{"formula": "Ni0.75Mn0.25O", "sg": "Fm-3m", "case": "random alloy", "xc": "r²SCAN+U", "ΔH_mix [meV per atom]": 10.4, "Ω (regular solution model) [eV per shared site]": 0.111, "spin magnetisation per atom [μB per atom]": 0.00}